Si0.5Ge0.5(100)-(2×1), with one H on each dimer atom, etch step Cl2(g) → Cl (on a further Ge) + Cl (on a further Si), with the surface's Ge-Si parted (the first reaction of Cl2 near the Ge-Si dimer bond of (*Si)2(*SiH)GeH), initial Ge site coordination: 1 H at 1.54 Å + 3 Si at 2.40/2.41/2.44 Å, A_cell = 1.22 nm²; r²SCAN+rVV10 (remark: one random arrangement of the alloy); ΔE_ZPE for the barrier measured from the adsorbed state 0.00 eV; ZPE correction to the transition-state energy (vs. separated reactants) 0.01 eV; ZPE correction to the adsorption energy before reaction 0.02 eV; zero-point energy correction to the reaction energy, from separated reactants to product 0.03 eV
Si(110) with a monolayer of H (one on each outermost Si atom), etch step (*Si)(*SiH)2SiH + HCl(g) → (*Si)(*SiH)SiHCl + *SiH2 (HCl breaking the Si-Si chain bond), in-plane cell area of 1.25 nm²; r²SCAN+rVV10; zero-point vibrational energy (ZPVE) correction to the barrier height from the adsorbed state -0.03 eV; zero-point energy correction to the TS energy with respect to the isolated reactants -0.01 eV; zero-point energy correction to the adsorption energy prior to reaction 0.02 eV; ZPE correction to the reaction energy (separated reactants → product) 0.07 eV